| compound | functional | remark | substitutional formation energy E_form (Sc supplied by solid scandium, W removed to solid tungsten) [eV] | E_seg (vs. equivalent site 4.4 Å deep, negative when this site is preferred) [eV] |
|---|---|---|---|---|
| Sc_W defect 2.2 Å below the W(110) surface | BEEF-vdW on rescaled rev-vdW-DF2 geometries | the same calculation in rev-vdW-DF2 missed its lab check on pure metals | 0.15 | 0.06 |